Simulation summary

Ag4CuAl3 in P2/m, (110) surface, 12.3 Å film / N12 / work function 4.2 eV
Nb3VS8 in Imm2 / HSE06+D3(BJ) (remark: doubtful: it includes the strain energy of another functional's geometry) / energy of mixing from NbS2 and VS2 in the P63/mmc structure -16.68 meV/atom
triclinic strontium hafnium titanium oxide (Sr₄Hf₃TiO₁₂) in P1̄, #2, neutral Sr vacancy (VSr) (8-fold site), cell size N_atoms = 40 / vdW-DF2 (remark: doubtful) / net spin moment of the cell 0.167 μB / largest spin moment on one atom 0.019 μB
rhombohedral cadmium tin chloride (CdSnCl₆) in R3̄, #148, neutral Cd interstitial (Cdᵢ), pure-element reservoirs, 32-atom supercell / SCAN+rVV10 (remark: doubtful: it includes the strain energy of another functional's geometry) / formation energy -0.7 eV